Calculated properties

crystal	symmetry	system	functional	result
Ga2TeSe	P-6m2	-2.4% uniaxial strain along [11-20]	vdW-DF2	E_strained − E_unstrained 3.392 meV atom⁻¹; σ_uniaxial (tensile > 0) -1.450 GPa
CaO2 (calcium dioxide)	Immm, No. 71	-0.75% isotropic strain within the (100) plane	r²SCAN	E_strained − E_unstrained 0.955 meV atom⁻¹; average in-plane stress (tensile positive) -1.276 GPa
GeSi3	Pmma	+2% uniaxial strain along [100], other dimensions held	Tersoff (force field)	E_strained − E_unstrained 4.357 meV atom⁻¹; σ_uniaxial (tensile > 0) 3.356 GPa
Zr2SiGeO8	I-4m2	-1% biaxial strain in the (110) plane	PBEsol	E_strained − E_unstrained 2.185 meV atom⁻¹; average in-plane stress (tensile positive) -3.107 GPa
MgZnO2	Pmmn	+3% biaxial strain in the (100) plane	PET-MAD-S 1.6 (machine-learned potential)	E_strained − E_unstrained 18.15 meV atom⁻¹; average in-plane stress (tensile positive) 9.754 GPa
NaLuO2	P63/mmc	-2% uniaxial strain along [1-100]	r2SCAN+rVV10	E_strained − E_unstrained 3.942 meV atom⁻¹; σ_uniaxial (tensile > 0) -4.833 GPa
SnPb5S2Te4	Pm, No. 6	-3.6% biaxial strain in (100), no Poisson relaxation	PET-OMAD-S (machine-learned potential)	E_strained − E_unstrained 27.97 meV atom⁻¹; average in-plane stress (tensile positive) -4.513 GPa
B3As2Sb	Imm2, No. 44	+1.5% uniaxial deformation along [010]	MACE-MPA-0 (machine-learned potential)	E_strained − E_unstrained 1.823 meV atom⁻¹; σ_uniaxial (tensile > 0) 2.551 GPa
K5RbP2	P3m1, No. 156	+0.75% isotropic strain within the (0001) plane	LDA	E_strained − E_unstrained 0.452 meV atom⁻¹; average in-plane stress (tensile positive) 0.325 GPa
delafossite CuScO2	R-3m, No. 166	-1.6% uniaxial deformation along [1-100]	r²SCAN	E_strained − E_unstrained 1.917 meV atom⁻¹; σ_uniaxial (tensile > 0) -3.018 GPa
Sn3GeS2Se6	P3m1, No. 156	+2.4% uniaxial deformation along [1-100]	optPBE-vdW	E_strained − E_unstrained 3.723 meV atom⁻¹; σ_uniaxial (tensile > 0) 1.929 GPa
ScGaAl2N4	P3m1	-1% uniaxial strain along [0001]	PBEsol	E_strained − E_unstrained 0.842 meV atom⁻¹; σ_uniaxial (tensile > 0) -2.295 GPa